Computed values

## BaMg2Pt2 (I4/mmm)
r2SCAN meta-GGA results
mean atomic volume: 23 Å³/atom

## Al-doped 4H-SiC (10^20.7 cm⁻³) grown at 1600 °C with an anion share of 1
r²SCAN results
log₁₀ of the valence-band hole concentration in cm⁻³: 20.70
acceptor binding energy: 0.160 eV
supersaturation (μ − μ_sat): 0.534 eV

## Cd(pyz)2(GeF6)
r²SCAN-D4 results
−ΔE_ads(CO2): 46.8 kJ/mol
−ΔE_ads(C2H2): 48.8 kJ/mol

## K2SiSe3 (C2/m)
HSE06 hybrid DFT results
calculated lowest direct bandgap: 2.91 eV

## CdSc2S4 thiospinel
HSE06 hybrid DFT results
calculated E_gap: 2.0 eV
experimental value: band gap = 2.3 eV (spinel)

## alpha-BeSO4
r2SCAN meta-GGA results
energy gain upon hole self-trapping: 1.15 eV
self-trapped hole (STH) level above Ev: 2.77 eV

## RbY(SeO3)Cl2 (#2)
DD-r²SCANH with spin-orbit coupling results
calculated E_gap: 8.0 eV

## Cl/Si(111)
DFT (PBEsol) results
ΔE_graft: -0.621 eV per site